[AM05] D022 VAl3 in I4/mmm, Co substituting for V, 1 in 9 (remark: doubtful: it includes the strain energy of another functional's geometry): energy of substitution = 0.72 eV
[PET-OMAD-S (machine-learned potential)] La4As2TeS in Imma: G_VRH = 24.18 GPa, Hill-averaged Young's modulus = 65.08 GPa, Poisson's ratio (Hill) = 0.346, polycrystalline P-wave velocity = 4.054 km s⁻¹, transverse acoustic velocity vT in polycrystalline form = 1.968 km s⁻¹, θD from elastic constants = 214.9 K